First-principles data

PBE gives the (112̄0) surface of zinc silicon nitride in R3m, No. 160 (7.6 Å film) a conduction band minimum below the vacuum level of 4.32 eV.
PBEsol gives the (0001) surface of delta-Al₃Ni₂ (9.7 Å film) a mean density of states in a window of roughly ±0.2 eV centred on EF of 0.256 states/eV per atom.
PBEsol predicts that the (111) surface of Mn₃Ge (manganese germanide) in Pm3̄m, No. 221 (4.1 Å film) has a net magnetization of 0.66 Bohr magnetons per atom.
PET-OMat-S (machine-learned potential) gives the (110) surface of HfZrNbN₃ (hafnium zirconium niobium nitride) in I4mm, No. 107 (4.5 Å film) a γ_surf of 1.12 J/m2.
LDA gives a neutral tellurium-on-selenium antisite (TeSe) in Al₂TeSe in R3m, No. 160 (28-atom cell) a theoretical largest energy gap near the Fermi level of 0.712 eV and a theoretical energy gap between occupied and unoccupied states of 0.712 eV.
PBE gives the (110) surface of Ba₃ZnP₂S in P4/mmm, No. 123 (16.5 Å film) a ⟨dNN⟩ of 2.730 Å, a film thickness measured between the outermost atomic centers of 13.29 Å and a closest atom–atom distance of 2.214 Å.
PBEsol predicts that W₂MoSi₅Ge in C2, No. 5 has a mixing energy relative to W₂MoSi₆ and W₂MoGe₆ in the C222 structure of 14.44 meV/atom.
r2SCAN gives copper-site gold (AuCu) (site 3 of 3) in Pd-Cu-In compound Pd₃Cu₃In₂ in Pmm2, No. 25 (16.7% Au) a mean density of states in a window of roughly ±0.4 eV centred on EF of 0.306 states/eV per atom.
r2SCAN+SOC predicts that rock-salt hafnium carbide in Fm3̄m, No. 225 has an enthalpy of formation of -1.14 eV/atom. Experimentally, it has a formation enthalpy of -209.6 kJ/mol, or -1.086 eV/atom.
r2SCAN gives Sn2PbSi2Ge5 in C2 (remark: doubtful: it includes the strain energy of another functional's geometry) a mixing energy relative to Sn₂Si₃Ge₅ and Sn₂Pb₃Ge₅ in the C2 structure of 10.58 meV/atom.
PBEsol gives RbCuBr₃ (rubidium copper bromide) in Pbcn, No. 60 (remark: not the ground state) a volume of 28.5 Å³/atom.
LDA predicts that the (110) surface of NiCuSe₂S₂ in P2/m, No. 10 (5.8 Å film) (remark: doubtful: it includes the strain energy of another functional's geometry) has a γ_surf of 0.40 J/m2.
SCAN gives a sheet of BiSbTe3 an E_vac − E_VBM of 5.35 eV.
LDA predicts that the (11-20) surface of hexagonal-diamond Ge in P63/mmc (10.0 Å film, hydrogen-capped) has a conduction band minimum below the vacuum level of 3.40 eV.
LDA gives the (010) surface of Fe-Co-Ni compound FeCoNi in Imm2, No. 44 (7.0 Å film) a near-EF spin polarization of -52.78 % and a maximum spin magnetic moment on a single atom of 2.641 μ_B.
PET-OMAD-S (machine-learned potential) gives GaBAsSb in R3m, No. 160 a volume of 20.2 Å³/atom.
PET-OMat-S+D3(BJ) (machine-learned potential) predicts that Bi₄Sb₄S₆Te₃Se₃ in Pm, No. 6 has a B0 of 36 GPa.
PBEsol gives cobalt-site zinc (ZnCo) in RuCo₂NiSi₈ (ruthenium cobalt nickel silicide) in P4/mmm, No. 123 (1 in 4) a lattice constant c of 5.459 Å, an average of the 8 shortest interatomic distances from the doping site of 2.480 Å and a lattice volume change on a per-atom basis of 3.064 %.
rVV10 predicts that a nanosheet of WMoO₆ (tungsten molybdenum oxide) in Amm2, No. 38 (2 layers) (remark: doubtful) has a WF of 8.76 eV.
revPBE predicts that the (001) surface of C54-titanium disilicide (8.6 Å film) has a theoretical band gap Eg of 0.00 eV. As measured, bulk TiSi2 (face-centred orthorhombic, Fddd) has a band gap of 0 eV (a metal, no gap).
WC gives the (110) surface of zinc-blende aluminum arsenide in F4̄3m, No. 216 (4.0 Å film) a conduction band minimum below the vacuum level of 3.73 eV. Experimentally, AlAs (F-43m) has an electron affinity of 3.5 eV (approximate value).
PBEsol predicts that the (110) surface of 3C-SiC in F-43m (9.3 Å film, hydrogen-capped) has a conduction band minimum below the vacuum level of 3.02 eV.
PET-OMat-S (machine-learned potential) predicts that the (100) surface of D022 tantalum trialuminide (3.9 Å film) has a γ_surf of 1.85 J/m2.
PBEsol predicts that Cu3VSe2S2 in Cmm2 has a theoretical band gap Eg of 0.86 eV.